## Ag5Ge2O6 (P-31m), neutral Ag vacancy (10-fold site), 39-atom cell, from the pure elements
HSE06 results
remark: doubtful: it includes the strain energy of another functional's geometry
formation enthalpy: -0.84 eV

## BaSr2CrF8 (P-1, no. 2), neutral Cu_i defect, 36-atom cell, from the pure elements
HSE06 results
formation enthalpy: 3.26 eV

## Cd4SSe2Te (R3m, no. 160), neutral Vac_Cd defect (next to 3 S and 1 Se), 32-atom cell, from the pure elements
PBEsol results
formation enthalpy: 3.08 eV

## RuPdSi4 (R-3m, no. 166), neutral Vac_Ru defect, 24-atom cell, from the pure elements
PBEsol results
formation enthalpy: 1.88 eV

## Ti3Si5C8 (Pm, no. 6), neutral Vac_C defect (site 6 of 8), 32-atom cell, from the pure elements
r2SCAN+D3(BJ)-ATM results
formation enthalpy: 2.28 eV

## Cs2RuCl2Br4 (I4/mmm, no. 139), neutral Vac_Ru defect, 36-atom cell, from the pure elements
PBEsol results
formation enthalpy: 4.12 eV

## Ti2NbTa2C5 (R-3m), neutral Ta vacancy, 40-atom cell, from the pure elements
r2SCAN results
formation enthalpy: 5.67 eV

## SnGe3Si6 (Cm), neutral Si vacancy (site 4 of 6), 30-atom cell, from the pure elements
PET-OMat-S (machine-learned potential) results
formation enthalpy: 2.81 eV

## Cd4SnS4Se (Cm, no. 8), neutral Vac_S defect (site 3 of 4), 30-atom cell, from the pure elements
PBEsol results
formation enthalpy: 2.72 eV

## Na2MoF6 (P-31m, no. 162), neutral Na_i defect, 27-atom cell, from the pure elements
r2SCAN+D3(BJ)-ATM results
remark: doubtful: it includes the strain energy of another functional's geometry
formation enthalpy: -2.26 eV

## Ca3Mg2Au3 (P63/mcm, no. 193), neutral Mg_Ca defect, 32-atom cell, from the pure elements
r2SCAN+SOC results
remark: doubtful: it includes the strain energy of another functional's geometry
formation enthalpy: 0.57 eV

## TiCuSb (I4/mmm), neutral Cu interstitial, 30-atom cell, from the pure elements
r2SCAN results
formation enthalpy: 1.38 eV

## Ti5Ru2C3 (R-3m, no. 166), neutral Vac_Ru defect, 40-atom cell, from the pure elements
r2SCAN+SOC results
remark: doubtful: it includes the strain energy of another functional's geometry
formation enthalpy: 1.85 eV

## InGa3Al4Se8 (P3m1, no. 156), neutral Vac_Ga defect (site 3 of 3), 48-atom cell, from the pure elements
r2SCAN+D4 results
formation enthalpy: 2.04 eV

## Mg3Pd (P63cm, no. 185), neutral Mg_Pd defect, 24-atom cell, Pd-rich
HSE06 results
remark: doubtful: it includes the strain energy of another functional's geometry
formation enthalpy: 3.26 eV

## TiIr2In (P4/mmm, no. 123), neutral N_i defect, 32-atom cell, from the pure elements
r2SCAN results
formation enthalpy: -0.01 eV

## HfTa4Nb2C7 (C2/m), neutral N interstitial, 28-atom cell, from the pure elements
PET-OMat-S (machine-learned potential) results
formation enthalpy: 3.73 eV

## Rb2MnI6 (Fm-3m, no. 225), neutral I_Mn defect, 36-atom cell, from the pure elements
r2SCAN+rVV10 results
remark: doubtful: it includes the strain energy of another functional's geometry
formation enthalpy: 2.77 eV

## Cd2HgSeTe2 (P3m1), neutral Cd vacancy (next to 4 Se), 36-atom cell, from the pure elements
r2SCAN+D3(BJ) results
remark: doubtful: it includes the strain energy of another functional's geometry
formation enthalpy: 3.45 eV

## Ti2Zr2MoC5 (R3m, no. 160), neutral Vac_C defect (site 3 of 5), 40-atom cell, from the pure elements
HSE06 results
remark: doubtful: it includes the strain energy of another functional's geometry
formation enthalpy: 1.01 eV

## ordered Ge0.5625Si0.4375 (R3m, no. 160), neutral Vac_Ge defect (site 1 of 9), 48-atom cell, Ge-rich
PBEsol results
remark: doubtful
formation enthalpy: 2.12 eV

## In5Al2As7 (I-4m2, no. 119), neutral Vac_As defect (site 3 of 4), 28-atom cell, from the pure elements
LDA results
remark: doubtful: it includes the strain energy of another functional's geometry
formation enthalpy: 2.96 eV

## MgGa12 (Im-3, no. 204), neutral H_i defect, 26-atom cell, Mg-rich
HSE06 results
remark: doubtful: it includes the strain energy of another functional's geometry
formation enthalpy: 0.94 eV

## MoCoNi2Si5 (I-4m2), neutral Mo-on-Co antisite, 45-atom cell, from the pure elements
HSE06 results
remark: doubtful: it includes the strain energy of another functional's geometry
formation enthalpy: 1.60 eV